the aqueous cleavage of the Si-H bond of SiF3-H by HF2⁻ with NH4⁺, 3 further explicit waters, etchant at 1 mol/L, its parts already together, associative path | PBE0-D3(BJ)/SMD//B3LYP-D4 (remark: this method missed its lab check) | Gibbs energy change ΔG for forming the prereaction complex from the separated reactants at 25 °C: 32.7 kJ/mol | Gibbs free energy of the first intermediate (adduct) relative to the separated reactants at 25 °C: 10.3 kJ/mol | Gibbs energy of the Si–F bond-forming transition state (TS2) at 25 °C measured from the reactants at infinite separation: 23.2 kJ/mol | ΔG(IM2) relative to isolated reactants (adduct, T = 25 °C): 2.8 kJ/mol | ΔG(INT3, adduct) vs. separated reactants at 25 °C: -18.8 kJ/mol | Gibbs free energy of TS4 relative to the separated reactants (Si-F formation, H transfer) at 25 °C: 10.3 kJ/mol
Al–O bond cleavage in Al(OH)F(H$_{2}$O)-OAl(OH)$_{2}$(H$_{2}$O) (a cluster model of Al$_{2}$O$_{3}$) by H$_{3}$PO$_{4}$ in aqueous solution, 3 extra explicit H2O, [etchant] = 1 M, incoming ligand coordinates to the metal first | PBE0-D3(BJ)/SMD//B3LYP-D4 (remark: this method missed its lab check; includes the metal's uptake of water; the metal may hold too few waters; forms with a further bridge, which can be much lower, were left out) | Gibbs energy change ΔG for forming the prereaction complex from the separated reactants at 25 °C: -55.0 kJ/mol | first transition-state free energy referenced to the reactants at infinite separation (aluminum–oxygen bond formation, 25 °C): -13.7 kJ/mol | free energy at 25 °C of the intermediate with the bond unbroken and a new non-aqua ligand on the metal centre, relative to the isolated reactants: -78.8 kJ/mol | Gibbs free energy change ΔG on going from the separated reactants to the second TS (Al–O scission) at 25 °C: -23.9 kJ/mol | relative free energy of the product complex (PC) at 25 °C, with the sum of the isolated reactants set to zero: -67.4 kJ/mol